Calculated properties

| Formula | Symmetry | Case | Functional | Remark | Result |
|---|---|---|---|---|---|
| SiC | F-43m | Ti on Si's site at the C core of the 30° Shockley partial, Burgers vector 1/6⟨112⟩, line along ⟨110⟩, glide plane (111), core structure: glide set, with its core atoms paired along the line, one defect per 12.3 Å of line | r2SCAN meta-GGA | this method missed its lab check in Si | binding energy to the dislocation in charge state 0 (positive = attractive) 0.75 eV |
| Si | #227 | Mg_Si at a 60-degree perfect dislocation, Burgers vector 1/2⟨110⟩, line along ⟨110⟩, glide plane (111), core structure: glide set, with a 5/7 ring and its core atoms paired along the line, one defect per 15.4 Å of line | r2SCAN meta-GGA | this method missed its lab check; the clean dislocation would itself be charged | defect–dislocation interaction energy at E<sub>F</sub> = E<sub>g</sub>/2 above the VBM, attraction counted as positive, charge 0 at the core and -1 in bulk 1.74 eV |
| GaAs | F-43m | Cu on Ga's site at the As core of the Lomer edge dislocation, Burgers vector 1/2⟨110⟩, line along ⟨110⟩, glide plane (001), core structure: 5/7 ring, one defect per 16.0 Å of line | HSE06 on r2SCAN geometries | the same calculation in r2SCAN missed its lab check in Si; includes the potential of a charged line, which depends on the cell; the crystal between the cell's cores is strongly sheared | binding energy to the dislocation in charge state -2 (positive = attractive) 1.37 eV |